DFT results

Crystal, Method, Remark, Harmonic free energy of adsorption at 10 Pa (200 °C) [eV], Harmonic free energy of adsorption at 10 Pa (300 °C) [eV], Harmonic free energy of adsorption at 10 Pa (400 °C) [eV]
RhCl(PF3)2 adsorbed on Rh(100), rev-vdW-DF2, "this method missed its lab check on binding energies; a bond is so stretched that an adsorbate may be little more than its pieces; some starts fell apart, so it may be short-lived", -2.59, -2.32, -2.05
"HCN adsorbate on D0₂₃-type ZrAl3(110), Al termination", rev-vdW-DF2, this method missed its lab check on binding energies, -0.64, -0.38, -0.12
AlH2(CH3) adsorbed on Al-terminated NiAl(100), RPBE//rev-vdW-DF2, the same calculation in rev-vdW-DF2 missed its lab check on binding energies, -1.00, -0.74, -0.49
CH3N(CH3)CH2C(CH3)O adsorbed on θ-CuAl2(101) (Al/Cu-terminated), optB88-vdW//rev-vdW-DF2, the same calculation in rev-vdW-DF2 missed its lab check on binding energies, -0.54, -0.21, 0.11